Simulation summary

When cubic K2LiGaF6 [No. 225] (under 10 GPa) is calculated with vdW-DF3-opt2, the electron effective mass m* is 0.74 mₑ.

We ran DFT (PBEsol) on Mg2Cd3S4Se [I-4m2] and found that its electron effective mass m* is 0.17 mₑ.

We ran DFT (PBEsol) on orthorhombic Cu2ZnSiS4 [No. 40] and found that its electron effective mass m* is 0.20 mₑ.

We ran r2SCAN meta-GGA on orthorhombic NaAuO2 [No. 63] (under uniaxial strain of +1% in the [010] direction) and found that its electron effective mass m* is 0.76 mₑ.

When NaSnCl3 [Pm] is calculated with DFT (PBEsol), the electron effective mass m* is 0.78 mₑ.

We ran TASK on trigonal Ba3Mg2Cu2As4 [No. 164] and found that its electron effective mass m* is 0.73 mₑ.

When trigonal Sn2GeSeTe2 [No. 156] is calculated with GLLB-SC, the electron effective mass m* is 0.33 mₑ.

We ran r2SCAN meta-GGA on Ca2MnSe3 [Cmcm] (spins ferromagnetic) and found that its electron effective mass m* is 0.66 mₑ.

When monoclinic C4H3N3 [No. 7] (uniaxial [001] strain of +4.5%, laterally clamped) is calculated with r2SCAN+D3(BJ)-ATM, the electron effective mass m* is 3.63 mₑ.

When Se [P21] is calculated with TASK, the electron effective mass m* is 1.24 mₑ.

When cubic Cs2AgIrCl6 [No. 225] is calculated with DFT (PBEsol), the electron effective mass m* is 0.37 mₑ.

We ran r2SCAN-L on tetragonal CsRb2ReO4 [No. 82] (remark: doubtful) and found that its electron effective mass m* is 3.12 mₑ.

We ran DFT (PBEsol) on monoclinic Rb2LaYO4 [No. 10] (using the K2LaYO4 cell parameters) and found that its electron effective mass m* is 0.60 mₑ.

When monoclinic Rb2SrSn2S4 [No. 12] ((001)-plane biaxial strain: +1%) is calculated with DFT (PBEsol), the electron effective mass m* is 0.40 mₑ.

When monoclinic BaSrBi4O8 [No. 8] is calculated with TASK, the electron effective mass m* is 0.47 mₑ.

When triclinic C22H12N2O2S [No. 2] (under 4 GPa) is calculated with HSE06+D3(BJ) (remark: doubtful), the electron effective mass m* is 3.55 mₑ.